Computed values

nickel (Ni) in #225, H bound to a monovacancy, FM, H coordinated by 5 Ni by r2SCAN on rescaled RPBE geometries (remark: this functional tends to overestimate metals' moments) -> vacancy trapping energy of interstitial hydrogen neglecting zero-point energy (positive when trapping is favorable) 0.32 eV, E_bind of the H interstitial to the vacancy (positive if bound, ZPVE calculated with RPBE) 0.33 eV
gas-phase reaction Hf(N(CH3)2)3Cp → HfH(N(CH3)2)2Cp + CH3NCH2 by transition-state theory on r2SCAN-D4//PBE0-D3(BJ) with Lindemann falloff (remark: the same calculation in ωB97M-V missed its lab check on main-group rates) -> log10 of the rate constant in s⁻¹ at 300 °C in 100 Pa of N2 -5.2
amorphous InGaZnO_x (In/Ga/Zn molar ratio 3/2/1), Ga atom (bonded to 4 O at 1.80 to 1.88 Å), defect-free, melt-quenched sample 2 by HSE06 on r2SCAN geometries (remark: such values missed their lab check; a learned potential made the glass) -> ⁷¹Ga quadrupole coupling constant (C_Q) 19.4 MHz
iridium (Ir) in #225, freestanding 1.78-nm-thick (111)-oriented thin film, slab of 8 atomic layers, ordered H adlayer (7.8 atoms/nm²) on the top surface by DFT (r2SCAN) -> relaxed interlayer distance between layers 1 and 2 from the top 2.193 Å, relaxed interlayer distance between layers 2 and 3 from the top 2.223 Å, relaxed interlayer distance between layers 3 and 4 from the top 2.228 Å